First-principles data

We ran PET-OMat-S (machine-learned potential) on the (112̄0) face of hexagonal YSc (P6̄m2) (d_slab = 10.3 Å) and found that its γ_surf is 0.99 J m⁻².
We ran PBE+D3(BJ) on the (100) surface of KC (Immm) (4.7 Å film) (remark: doubtful: it includes the strain energy of another functional's geometry) and found that its γ_surf is 0.37 J m⁻².
We ran rev-vdW-DF2 on a sheet of NiTiCl6 (R3) (2 layers) and found that its cleavage energy is 0.23 J m⁻².
When a neutral vacancy on the Al sublattice (VAl) (site 3 of 3) in triclinic Na₇Al₃O₈ (P1̄) (cell size N_atoms = 36) is calculated with DFT-r2SCAN, the total spin magnetic moment of the cell is 3 Bohr magnetons and the largest local spin magnetic moment μ_spin is 0.834 Bohr magnetons.
We ran DFT-PBE on tetragonal NiFe (P4/nmm) (remark: doubtful) and found that its spin polarization near the Fermi level is -43.72 %.
When a neutral S-on-Se antisite (site 1 of 3) in In3GaSe3S (P3m1) (32-atom cell) is calculated with PBE+D3(BJ), the calculated widest DOS gap near the Fermi level EF is 0.469 eV and the calculated occupied-unoccupied gap is 0.469 eV.
We ran DFT-PBE on the (112̄0) face of rhombohedral ordered PbSe₀.₅Te₀.₅ (R3̄m) (d_slab = 6.8 Å) and found that its average distance from each atom to its closest neighbor is 3.081 Å, its separation of the film's two opposite outermost atomic planes is 4.650 Å and its shortest interatomic distance is 3.020 Å.
We ran DFT-PBE on S replacing P (SP) in orthorhombic TlAlPAs (Pmm2) (sublattice concentration 1/8) and found that its calculated occupied-unoccupied gap is 0.000 eV.
We ran r2SCAN+D4 on a neutral vacancy on the C sublattice (VC) in tetragonal Si₅C (I4̄m2) (cell size N_atoms = 54) and found that its near-Fermi-level density of states (DOS, window half-width ≈ 0.4 eV) is 0.106 states/eV per atom.
Experimentally, TiSeTe (CdI2 type, P-3m1) has a density of 5.79 g/cm³ (X-ray diffraction). We ran PBE+D3(BJ) on trigonal TiSeTe (P3m1) and found that its unit-cell parameter a is 3.573 Å, its cell parameter along the c axis is 6.200 Å, its D_calc is 6.163 g/cm3, its average distance from each atom to its closest neighbor is 2.606 Å and its mean interlayer d-spacing is 6.200 Å.
We ran DFT-PBEsol on hexagonal ordered FeSn₀.₅Ge₀.₅ (P6̄m2) and found that its formation energy is -0.09 eV/atom.
When a (001) surface slab of indium metal (about 7 Å thick, with aluminum in place of the outermost indium) is calculated with DFT-r2SCAN, the work function is 3.80 eV.